Calculated properties

DFT-HSE06 predicts that tetragonal silicon dicarbide [P4$_2$/mmc, No. 131] has a computed band gap of 0.00 eV.

OFR2 gives Pt2Mo-type MoNi2 [Immm] a formation energy of -0.09 eV per atom.